{"compound": "Fe2O3 (diiron trioxide)", "space_group": "R-3c, No. 167", "system": "under biaxial strain of -3% in the (0001) plane", "lab value": "unstrained Fe2O3 (maghemite (γ)): saturation moment per atom 0.476 μB (0 K)", "method": "GGA-PBEsol", "magnetic moment [μB/atom]": 0.40}